First-principles data

When Cd<sub>4</sub>Se<sub>3</sub>S (P-43m, no. 215) is calculated with r2SCAN meta-GGA, the formation energy referenced to the F-43m phases of CdSe and CdS is 4.026 meV per atom. When Cd<sub>2</sub>SeS (P-4m2, no. 115) is calculated with B3LYP (remark: doubtful: it includes the strain energy of another functional's geometry), the formation energy referenced to the F-43m phases of CdSe and CdS is 6.181 meV per atom.